Computed values

* copper germanium telluride in Imm2, +2% biaxial strain parallel to (010): PBEsol+D3(BJ) mean density of states in a window of roughly ±0.2 eV centred on E<sub>F</sub> 0.226 states/eV per atom